First-principles data

Compound, Case, Method, Remark, Thermodynamic threshold energy at 0 K [eV]
RuFCl⁺ + Cl + 2e⁻ channel in electron ionization of gaseous RuFCl₂, -, r2SCAN-D4//ωB97X-D3(BJ), not checked against measurements, 12.60
the gas-phase ion-pair formation e⁻ + CoCl2(py) → CoCl(py)⁺ + Cl⁻ + e⁻, py: pyridine, r2SCAN-D4//ωB97X-D3(BJ), not checked against measurements, 7.15